Task: estimate the HSE06 on r²SCAN geometries result for an In atom (neighbours O at 2.00, 2.07, 2.08, 2.21 and 2.22 Å; nearest metal Ga at 2.96 Å; 4.88 Å from the defect) at an O vacancy (charge +1; the missing O was bonded to 2 In and 1 Ga; nearest metals Ga at 1.9 Å, In at 2.0 Å, In at 2.5 Å, Ga at 3.3 Å and In at 3.7 Å) in low-density amorphous InGaZnO4 (4.75 g/cm³) (remark: a learned potential made the glass; this form is never the stable one in HSE06).
Answer: net s spin on the atom (in its PAW sphere) 0.002 electrons, net p spin on the atom (in its PAW sphere) 0.002 electrons and net d spin on the atom (in its PAW sphere) 0.001 electrons